Calculated properties

Q: What does r²SCAN give for an isolated Mn impurity in Tm6Cu16Al7 in #225 (remark: it replaces Cu; with a chemical potential of -0.22 eV for the replaced atom)?
A: The enthalpy of solution from the pure element is 0.15 eV.

Q: What does r²SCAN give for a dilute B-on-Ge substitution in SrNiGe3 in #107 (remark: with a chemical potential of -0.12 eV for the replaced atom)?
A: The enthalpy of solution from the pure element is 1.71 eV.

Task: estimate the r²SCAN result for an isolated Si impurity in BaIn4 in #139 (remark: it replaces In; with a chemical potential of -0.3 eV for the replaced atom).
Answer: enthalpy of solution from the pure element 0.51 eV

Task: estimate the r²SCAN result for an isolated Au impurity in MnCo2Ga8 in #65 (remark: it replaces Ga; with a chemical potential of -0.08 eV for the replaced atom).
Answer: enthalpy of solution from the pure element -0.06 eV

Task: estimate the r²SCAN result for an isolated Si impurity in HfTi3N4 in #221 (remark: it replaces Hf; with a chemical potential of -2.08 eV for the replaced atom).
Answer: enthalpy of solution from the pure element 1.61 eV

Task: estimate the r²SCAN result for an isolated Cu impurity in CeZn3 in #62 (remark: it replaces Zn; with a chemical potential of -0.3 eV for the replaced atom).
Answer: enthalpy of solution from the pure element -0.06 eV

Q: What does r²SCAN give for an isolated Ru impurity in fcc copper (remark: it replaces Cu)?
A: The enthalpy of solution from the pure element is 1.07 eV, the dissolution energy at saturation is 1.07 eV, the solute relaxation volume is 3.0 Å³ per solute atom and the strongest solute–vacancy binding energy among neighboring sites is -0.14 eV.

Task: estimate the r²SCAN result for an isolated Si impurity in dhcp lanthanum (remark: it replaces La).
Answer: enthalpy of solution from the pure element -0.99 eV, dissolution energy at saturation 0.82 eV and solute relaxation volume -46.5 Å³ per solute atom